r2SCAN+rVV10 predicts that InS (space group Pnnm) (-0.5% biaxial strain in the (100) plane) has an energy relative to the unstrained cell of 0.233 meV/atom and a mean in-plane stress, positive in tension of -0.316 GPa.

PET-MAD-S 1.6 (machine-learned potential) gives AlGaNP (space group P1) (+2.25% [100] uniaxial strain) an energy relative to the unstrained cell of 3.798 meV/atom and a uniaxial stress, positive in tension of 3.506 GPa.

Buckingham (force field) gives anatase titania (space group I4_1/amd) (+0.8% [001] uniaxial strain) an energy relative to the unstrained cell of 0.373 meV/atom and a uniaxial stress, positive in tension of 1.321 GPa.

r2SCAN meta-GGA predicts that Be3N2 (space group P63/mmc) (+2.4% biaxial strain in the (0001) plane) has an energy relative to the unstrained cell of 13.76 meV/atom and a mean in-plane stress, positive in tension of 12.89 GPa.

r2SCAN meta-GGA gives CuAlSTe (space group Cc) (+1% biaxial strain in the (001) plane) an energy relative to the unstrained cell of 1.110 meV/atom and a mean in-plane stress, positive in tension of 0.783 GPa.

vdW-DF3-opt2 predicts that Cu3VS3Se (space group R3m) (+0.75% [11-20] uniaxial strain) has an energy relative to the unstrained cell of 0.077 meV/atom and a uniaxial stress, positive in tension of 0.456 GPa.

r2SCAN meta-GGA predicts that KRbIn2As2O (space group Cm) (+1.5% [010]/[100] shear strain) has an energy relative to the unstrained cell of 0.377 meV/atom and a shear stress of 0.299 GPa.

SCAN gives alpha-PbO2 (space group Pbcn) (-0.5% uniaxial strain along [100]) an energy relative to the unstrained cell of 0.088 meV/atom and a uniaxial stress, positive in tension of -0.446 GPa.

r2SCAN meta-GGA predicts that SnC (space group P3m1) (+0.8% biaxial strain in the (0001) plane) has an energy relative to the unstrained cell of 2.141 meV/atom and a mean in-plane stress, positive in tension of 2.629 GPa.

r2SCAN meta-GGA gives ZnWO4 (space group P2/c) (+1% uniaxial strain along [010]) an energy relative to the unstrained cell of 0.486 meV/atom and a uniaxial stress, positive in tension of 1.403 GPa.

r2SCAN meta-GGA gives SrCu2O2 (space group I4_1/amd) (+2% [001] uniaxial strain) an energy relative to the unstrained cell of 2.436 meV/atom and a uniaxial stress, positive in tension of 2.614 GPa.

DFT-LDA predicts that aluminium monoxycarbide (Al2CO) (space group P-4m2) ((001) in-plane biaxial strain of +2%) has an energy relative to the unstrained cell of 5.745 meV/atom and a mean in-plane stress, positive in tension of 4.295 GPa.